First-principles data

PBEsol on HSE06 geometries predicts that Fe_Si in beta-Si3N4 [#176] (charge +1, spin 5/2, about Cs symmetry, nucleus: N with 2 Si at 1.76 Å and 1 Fe at 2.00 Å, 2.0 Å from the atom with the most spin) (remark: a state with opposed spins is lower; not HSE06's ground state; not a gapped ground state in this method) has an isotropic hyperfine parameter A_iso of ¹⁴N of 5.50 MHz, a dipolar hyperfine coupling T of ¹⁴N (A∥ = A_iso + 2T) of 3.38 MHz, a ¹⁴N NQCC of 0.10 MHz and a local spin population from Voronoi analysis of 0.434 electrons. DD-PBE0 on HSE06 geometries predicts that N on Al's site in wurtzite AlN [P63mc] (charge -1, spin 1/2, about Cs symmetry, nucleus: N with 2 N at 1.45 Å, part of the defect and with the most spin) has an isotropic hyperfine parameter A_iso of ¹⁴N of 53.8 MHz, a dipolar hyperfine coupling T of ¹⁴N (A∥ = A_iso + 2T) of 37.4 MHz, a ¹⁴N NQCC of 4.58 MHz and a local spin population from Voronoi analysis of 0.637 electrons. DD-PBE0 on HSE06 geometries predicts that V_N in sinoite (Si2N2O) (charge +2, spin 1/2, about C1 symmetry, nucleus: N with 3 Si at 1.68 to 1.75 Å, 3.21 Å from the atom with the most spin) (remark: this charge is never the stable one) has an isotropic hyperfine parameter A_iso of ¹⁴N of 11.5 MHz, a dipolar hyperfine coupling T of ¹⁴N (A∥ = A_iso + 2T) of 4.96 MHz, a ¹⁴N NQCC of -1.78 MHz and a local spin population from Voronoi analysis of 0.089 electrons. r2SCAN on HSE06 geometries gives Si on Ga's site next to a vacancy of Ga in wurtzite GaN [P63mc] (charge -1, spin 1/2, about C1 symmetry, nucleus: N with 3 Ga at 1.92 to 1.93 Å, with the most spin) (remark: in a test radical the isotropic part was over 25% off the all-electron value) an isotropic hyperfine parameter A_iso of ¹⁴N of 59.9 MHz and a dipolar hyperfine coupling T of ¹⁴N (A∥ = A_iso + 2T) of 36.6 MHz. DD-PBE0 on HSE06 geometries predicts that N_i in beta-SiC (3C polytype, charge +2, spin 1/2, about C2v symmetry, nucleus: N with 1 C at 1.26 Å and 2 Si at 1.85 Å, part of the defect and with the most spin) has an isotropic hyperfine parameter A_iso of ¹⁴N of 17.8 MHz, a dipolar hyperfine coupling T of ¹⁴N (A∥ = A_iso + 2T) of 26.8 MHz, a ¹⁴N NQCC of 1.91 MHz and a local spin population from Voronoi analysis of 0.471 electrons.